Simulation summary

| Formula | Symmetry | Theory | Bulk modulus K [GPa] | experiment |
|---|---|---|---|---|
| PdIr3Hf4 | Pm | r2SCAN meta-GGA | 180 | - |
| GaAlN2 | I-42d | r2SCAN meta-GGA | 203 | - |
| ScZrSe3 | P-6c2 | r2SCAN meta-GGA | 46 | - |
| MoGa2MnO6 | C2/c | r2SCAN+U | 169 | - |
| Sc3Y4 | I4/mmm | r2SCAN meta-GGA | 44 | - |
| potassium orthogermanate (K4GeO4) | P-1 | r2SCAN meta-GGA | 40 | - |
| FeVB4 | P6/mmm | r2SCAN meta-GGA | 231 | - |
| Pu3SrRb4O12 | Im-3m | r2SCAN meta-GGA | 97 | - |
| Al2Ru3Pr5 | I213 | r2SCAN meta-GGA | 77 | - |
| Mg2HfRh3 | P-3m1 | r2SCAN meta-GGA | 155 | - |
| lanthanum metal (La) | P6/mmm | r2SCAN meta-GGA | 26 | La (P63/mmc): bulk modulus 24.3 GPa (298 K, isothermal) |
| Al3Ag2Ba2 | C2/m | r2SCAN meta-GGA | 37 | - |